Q: What does RPBE//rev-vdW-DF2 give for the reaction Cu(hfac)(cod)* → Cu(CF3C(O)CC(CF3)O)(cod)* + H* on Al-terminated θ-CuAl2(001) precovered with 21.9 Cu per nm² (1.83 nm² cell, cod: 1,5-cyclooctadiene, hfac: hexafluoroacetylacetonate) (remark: the surface itself rearranges; the layer rearranges into a lower form than its reference; an adsorbed state may be short-lived; it may split as it lands; the barrier may be far too high, as the path may not begin at the reactant's lowest pose; counts from the reactant's rearranged layer; the top may be too high, as its layer is in a higher form than the reactant's; the layer is metastable; the reactant is unbound in this method, so this means little)?
A: The activation barrier from the adsorbed reactant is 1.24 eV.

Task: estimate the rev-vdW-DF2 result for the reaction 5 Ti(CH3CH(CH3)O)4(g) + 3/2 Si3H8(g) → Ti5Si3(s) + 20 CH3C(CH3)O(g) + 13 H2(g) + 3/2 SiH4(g) (remark: this method missed its lab check, putting depositions too far uphill).
Answer: electronic reaction energy 29.08 eV, reaction free energy with each gas at 1 bar (200 °C) 5.40 eV, reaction free energy with each gas at 1 bar (300 °C) 1.22 eV and reaction free energy with each gas at 1 bar (400 °C) -2.94 eV

Task: estimate the optB88-vdW//rev-vdW-DF2 result for the decomposition of HCOOH* to CHOH* + O* over Ir(211) in the presence of coadsorbed cyclopentadienyl (Cp) at 1.6 nm⁻² (1.82 nm² cell) (remark: not checked against measurements).
Answer: reaction energy (each species adsorbed separately) -0.62 eV

Task: estimate the r2SCAN result for Si-rich a-SiN:H (13% H) containing one added Ni atom (charge 0, mean over cells' lowest sites) (remark: this method missed its lab check; the glass is a bond-switching model).
Answer: distance from Ni to its nearest atom 1.85 Å